Within hybrid DFT (HSE06), an ultrathin sheet of PtPdTe3Se is found to have a mean density of states in a window of roughly ±0.4 eV centred on E_F of 0.393 states/eV per atom.
Zr2PtPdAlGa in Amm2 was studied in PET-OMAD-S (machine-learned potential), where its mixing energy relative to Zr2PtPdGa2 and Zr2PtPdAl2 in the P-6m2 structure equals 7.179 meV per atom.
CaV2O5 in P2_1/m, No. 11 was studied in GW (G0W0 from r2SCAN), where its calculated E_gap (HOMO-LUMO) equals 2.666 eV.
A neutral Pd-site vacancy (V_Pd) (11-fold site) in Pd5AuAs in P4/mmm, No. 123 (cell size N_atoms = 28) was studied in DFT (r2SCAN), where its mean density of states in a window of roughly ±0.4 eV centred on E_F equals 0.500 states/eV per atom.